First-principles data

Crystal	Symmetry	System	Functional	Remark	Formation energy [eV atom⁻¹]	experimental value
In3GaSb2N2	Pm	-	DFT (r2SCAN)	doubtful: it includes the strain energy of another functional's geometry	0.01	-
Si3As3N	P63/m	-	DFT (PBEsol)	-	-0.04	-
Pt2GeSi	Pmc21	-	MACE-MPA-0 (machine-learned potential)	-	-0.57	-
SnSe2	Fd-3m	-	DFT (LDA)	doubtful: it includes the strain energy of another functional's geometry	-0.28	SnSe2 (P-3m1): formation enthalpy = -124.7 kJ/mol (298 K)
hexagonal antiperovskite Ba3NSb	P63/mmc	-	vdW-DF-C09	-	-1.20	-
KAlTe2	I4/mcm	-	PBEsol+D3(BJ)	-	-0.76	-
HfTiV2O8	C222	-	PW91	doubtful: it includes the strain energy of another functional's geometry	-2.85	-
Cs3Mg3Br5Cl4	P-1	-	DFT (r2SCAN)	-	-2.11	-
InAlSe2Te	Cm	-	PBE+D3(BJ)	-	-0.48	-
YZrCo6B4	P6/mmm	-	AM05	doubtful: it includes the strain energy of another functional's geometry	-0.56	-
FeTeSe	Pmn21	-	DFT (PBE)	doubtful: it includes the strain energy of another functional's geometry	-0.24	-
SnGeSeTe	R3m	-	DFT (PBEsol)	-	-0.26	-
MgCd3O4	Pm-3m	-	r²SCAN+D4	doubtful: it includes the strain energy of another functional's geometry	-1.65	-
Cs3BiSbBr9	P3m1	-	MACE-MPA-0 (machine-learned potential)	-	-1.40	-
scheelite-type yttrium orthovanadate	-	-	DFT (PBE)	-	-3.01	-
stishovite (silica)	-	-	SCAN	doubtful: it includes the strain energy of another functional's geometry	-2.96	formation enthalpy = -874.4 kJ/mol (stishovite, 298 K)
Zn3SeTe2	Cm	-	PET-OMat-S+D3(BJ) (machine-learned potential)	-	-0.46	-
Bi4ZnCdS8	I-4	-	PBE+D3	-	-0.49	-
ZrSn3Se8	P-3m1	2D form, 1 layer thick	PET-MAD-S 1.6+D3(BJ) (machine-learned potential)	-	-0.61	-
Si3Ge2Sn	P3m1	-	PET-OMat-S (machine-learned potential)	-	0.10	-
MgCdIn4O8	F-43m	-	DFT (PBEsol)	-	-1.83	-
Si3Sn2C	P321	-	DFT (r2SCAN)	-	0.23	-
Ca2ZrTiO6	Fm-3m	-	DFT (r2SCAN)	-	-3.44	-
RuCuAl4	I422	-	DFT (PBE)	-	-0.31	-